Calculated properties

formula  case  method  distance between the Zn and Cl atoms that become bonded in the reaction [angstrom]  Mayer bond order of the Zn–Cl bond formed in the reaction
the product complex of the gas-phase ligand exchange RuCl4 + Zn(C2H5)2 → Ru(C2H5)Cl3 + Zn(C2H5)Cl  singlet  ωB97X-D3(BJ)  2.31  0.53